* Zn4GaAlO7 (P6_3/mmc): MACE-MPA-0 (machine-learned potential) lowest zone-center optical phonon frequency (negative if imaginary) 27.31 cm^-1
* Fe3As (Pm-3n): SOGGA lowest zone-center optical phonon frequency (negative if imaginary) 124.8 cm^-1
* Ge3Sn2S3Te2 (Cm): PET-OMAD-S (machine-learned potential) lowest zone-center optical phonon frequency (negative if imaginary) 40.28 cm^-1
* CrRh (Pmma): PET-OMat-S (machine-learned potential) lowest zone-center optical phonon frequency (negative if imaginary) 79.67 cm^-1
* Zr6Co4Si3Ge3 (Amm2): SevenNet-0 (machine-learned potential) lowest zone-center optical phonon frequency (negative if imaginary) 60.05 cm^-1
* Ni4AuIn (C2/m): MACE-MPA-0 (machine-learned potential) lowest zone-center optical phonon frequency (negative if imaginary) 82.77 cm^-1
* CoPtCu3Al3 (P4mm): PBEsol lowest zone-center optical phonon frequency (negative if imaginary) 89.89 cm^-1
* C4H10O (P1): rVV10 lowest zone-center optical phonon frequency (negative if imaginary) 54.94 cm^-1
* Zr2S3Se (C2/m): PET-MAD-S 1.6+D3(BJ) (machine-learned potential) lowest zone-center optical phonon frequency (negative if imaginary) 52.88 cm^-1
* Hf4CrAlN2 (P-6m2): MACE-MPA-0 (machine-learned potential) lowest zone-center optical phonon frequency (negative if imaginary) 40.55 cm^-1
* Pb5CdSn2Se8 (Cm): PET-OMat-S (machine-learned potential) lowest zone-center optical phonon frequency (negative if imaginary) 23.44 cm^-1
* BaCa2Cu2Si2 (R-3m): MACE-MPA-0 (machine-learned potential) lowest zone-center optical phonon frequency (negative if imaginary) 49.48 cm^-1